Q: What does r²SCAN give for Mn3SiN4 (P21)?
A: The magnetic moment is 0.0 μB/atom.

Q: What does r²SCAN give for LaAuAl (Pnma, no. 62)?
A: The magnetic moment is 0.0 μB/atom.